{"compound": "YAuNi", "space_group": "Imma", "method": "MACE-MPA-0 (machine-learned potential)", "mean atomic volume [A^3/atom]": 18.4}
{"compound": "ScAlN2", "space_group": "P4/mmm", "system": "+1.2% biaxial strain in the (001) plane", "method": "LDA", "mean atomic volume [A^3/atom]": 9.9}
{"compound": "AlGeP", "space_group": "P3m1", "method": "PET-MAD-S 1.6 (machine-learned potential)", "C44 [GPa]": 37.87, "isotropic Poisson ratio (VRH)": 0.256, "Vickers hardness (empirical model) [GPa]": 6.567, "polycrystalline P-wave velocity [km/s]": 6.266, "shear sound speed (polycrystalline) [km/s]": 3.587, "Debye temperature from elastic wave velocities [K]": 427.5}
{"compound": "Hf3TaPd2", "space_group": "P4mm", "method": "PET-OMat-S (machine-learned potential)", "min. optical phonon freq. at Γ (imag. as negative) [cm-1]": 54.03}
{"compound": "ordered Cd0.8Zn0.2Se0.2Te0.8", "space_group": "I-4m2", "method": "PBEsol+D3(BJ)", "mean atomic volume [A^3/atom]": 30.6}
{"compound": "AuGaSiSe4", "space_group": "I-4", "method": "PET-OMAD-S (machine-learned potential)", "remark": "without LO-TO splitting", "ω_max(Γ) [cm-1]": 404}
{"compound": "ordered TiS1.5Se0.5", "space_group": "P-3m1", "system": "lattice fixed to that of Hf2S3Se", "method": "rVV10", "min. optical phonon freq. at Γ (imag. as negative) [cm-1]": -123.7}
{"compound": "CaZnAuAl", "space_group": "Cmc2_1", "method": "HSE06", "remark": "doubtful: it includes the strain energy of another functional's geometry", "enthalpy of formation [eV atom⁻¹]": -0.50}